DFT results

We ran r²SCAN+U+rVV10 on trigonal CsCr$_{2}$Cl$_{6}$ (P$\bar{3}$1m, trigonal) and found that its opposite-spin valence band edge below the VBM is 2.84 eV and its opposite-spin conduction band edge above the CBM is 2.15 eV.
When monoclinic Rb$_{4}$LiF$_{6}$ (Cc, monoclinic) is calculated with DFT (r2SCAN), the opposite-spin valence band edge below the VBM is 0.00 eV and the opposite-spin conduction band edge above the CBM is 4.88 eV.
When Cs2LiNpI6 (R-3m) is calculated with r²SCAN+U, the opposite-spin valence band edge below the VBM is 0.60 eV and the opposite-spin conduction band edge above the CBM is 0.79 eV.
We ran r²SCAN+rVV10 on orthorhombic Cs$_{2}$VS$_{3}$ (Cmcm, orthorhombic) and found that its opposite-spin valence band edge below the VBM is 0.51 eV and its opposite-spin conduction band edge above the CBM is 0.38 eV.
We ran r²SCAN+U on monoclinic CaV$_{4}$O$_{8}$ (C2/m, monoclinic) and found that its opposite-spin valence band edge below the VBM is 2.43 eV and its opposite-spin conduction band edge above the CBM is 0.73 eV.
When orthorhombic LiEuTiO$_{4}$ (Pbcm, orthorhombic) is calculated with DFT (r2SCAN), the opposite-spin valence band edge below the VBM is 0.84 eV and the opposite-spin conduction band edge above the CBM is 2.02 eV.
When monoclinic RbCdPuS$_{3}$ (P2$_{1}$/m, monoclinic) is calculated with r²SCAN+rVV10, the opposite-spin valence band edge below the VBM is 1.82 eV and the opposite-spin conduction band edge above the CBM is 0.53 eV.
When C13H14CoN2O8S2 (P-1) is calculated with r²SCAN+rVV10, the opposite-spin valence band edge below the VBM is 0.41 eV and the opposite-spin conduction band edge above the CBM is 0.24 eV.
We ran r²SCAN+U on CaFePuO6 (P-31c) and found that its opposite-spin valence band edge below the VBM is 0.32 eV and its opposite-spin conduction band edge above the CBM is 0.21 eV.
We ran r²SCAN+rVV10 on monoclinic La$_{2}$EuGe$_{2}$S$_{8}$ (Cc, monoclinic) and found that its opposite-spin valence band edge below the VBM is 2.28 eV and its opposite-spin conduction band edge above the CBM is 0.05 eV.
We ran r²SCAN+rVV10 on Mn3Si2Te6 (P-31c) and found that its opposite-spin valence band edge below the VBM is 0.18 eV and its opposite-spin conduction band edge above the CBM is 0.65 eV.
When monoclinic Cs$_{2}$CrSe$_{2}$S (C2/c, monoclinic) is calculated with r²SCAN+rVV10, the opposite-spin valence band edge below the VBM is 0.27 eV and the opposite-spin conduction band edge above the CBM is 1.18 eV.
When CdV2O(PO4)2 (Pnma) is calculated with r²SCAN+U, the opposite-spin valence band edge below the VBM is 2.09 eV and the opposite-spin conduction band edge above the CBM is 1.21 eV.
We ran r²SCAN+U+rVV10 on CsMoBr6 (C2/c, No. 15) and found that its opposite-spin valence band edge below the VBM is 0.24 eV and its opposite-spin conduction band edge above the CBM is 1.50 eV.
When tetragonal KCeTiO$_{4}$ (P4/nmm, tetragonal) is calculated with r²SCAN+U, the opposite-spin valence band edge below the VBM is 2.86 eV and the opposite-spin conduction band edge above the CBM is 0.02 eV.
We ran r²SCAN+U on trigonal RbInUBr$_{6}$ (P$\bar{3}$1c, trigonal) and found that its opposite-spin valence band edge below the VBM is 0.22 eV and its opposite-spin conduction band edge above the CBM is 0.99 eV.